First-principles data

With r2SCAN, we obtain for the B_Si defect coordinated to 2 Ge and 2 Si at site 2 in plane 3 of Si$_{0.5}$Ge$_{0.5}$/a-Ti$_{0.33}$(Si,Ge)0.67 junction sample 1 an excess volume introduced by the dopant of -12.5 Å3, an energy remaining after the dopant is removed of -0.00014 eV and an absolute residual volume change after dopant removal of 0.18 Å3.
Calculations on In substituting for Si in plane 1 (site 2, 1 Ti, 1 Ge and 3 Si neighbors) of the amorphous Ti$_{0.50}$(Si,Ge)0.50/Si$_{0.5}$Ge$_{0.5}$ interface (wide sample 9) with r2SCAN yield an excess volume introduced by the dopant of 6.05 Å3, an energy remaining after the dopant is removed of 0.00085 eV and an absolute residual volume change after dopant removal of 0.21 Å3.
With r2SCAN, we obtain for the As-doped a-Ti$_{0.50}$Si$_{0.50}$/Si contact (sample 11, dopant on Si site 1 in plane 5, with 4 Si neighbors) an excess volume introduced by the dopant of 2.31 Å3, an energy remaining after the dopant is removed of 0.00067 eV and an absolute residual volume change after dopant removal of 0.079 Å3.
With r2SCAN, we obtain for Sb for Si in plane 4 (site 1, with 4 Si as neighbours) at a contact of amorphous Ti0.50Si0.50 on Si, sample 14 an excess volume introduced by the dopant of 9.13 Å3, an energy remaining after the dopant is removed of -1e-05 eV and an absolute residual volume change after dopant removal of 0.19 Å3.
Calculations on substitutional As on Si site 3 (2 Ti, 1 Ge and 3 Si neighbors) in plane 2 of the amorphous Ti$_{0.62}$(Si,Ge)0.38/Si$_{0.5}$Ge$_{0.5}$ interface (sample 4) with r2SCAN yield an excess volume introduced by the dopant of 5.45 Å3, an energy remaining after the dopant is removed of 0.00045 eV and an absolute residual volume change after dopant removal of 0.14 Å3.